DFT results

We ran DD-RSH-CAM on Pt_La in cubic La2O3 (Wyckoff 24d, CN = 6 (O), d_avg = 2.45 Å) (remark: this charge state isn't settled) and found that its shortest Pt–O bond length, q = +1 is 2.09 Å, its platinum displacement from the lattice site in the +1 charge state is 0.12 Å, its shortest Pt–O bond length, q = 0 is 1.95 Å, its platinum displacement from the lattice site in the 0 charge state is 0.80 Å, its shortest Pt–O bond length, q = -1 is 2.06 Å and its platinum displacement from the lattice site in the -1 charge state is 1.07 Å.
We ran HSE06 on Pt_Si in zircon (ZrSiO4) and found that its shortest Pt–O bond length, q = +2 is 1.77 Å, its platinum displacement from the lattice site in the +2 charge state is 0.31 Å, its shortest Pt–O bond length, q = +1 is 1.82 Å, its platinum displacement from the lattice site in the +1 charge state is 0.02 Å, its shortest Pt–O bond length, q = 0 is 1.85 Å and its platinum displacement from the lattice site in the 0 charge state is 0.06 Å.
We ran DD-RSH-CAM on Pt_i in ferroelectric LiNbO3 (remark: the guest may have taken a host atom's site) and found that its shortest Pt–O bond length, q = +6 is 1.94 Å, its shortest Pt–O bond length, q = +5 is 1.94 Å, its shortest Pt–O bond length, q = +4 is 1.97 Å, its shortest Pt–O bond length, q = +3 is 2.00 Å and its shortest Pt–O bond length, q = +2 is 2.02 Å.